Simulation summary

C20H14O2 (P-1), S_O center by r2SCAN+rVV10 with HSE06 band edges -> zero-phonon line energy E_ZPL for capture of an electron by the defect with charge +1 3.18 eV, relaxation energy E_rel (electron capture, initial charge +1) 0.14 eV, emission peak energy for radiative electron capture in charge state +1 3.04 eV, emission FWHM at 300 K for electron capture in charge state +1 0.20 eV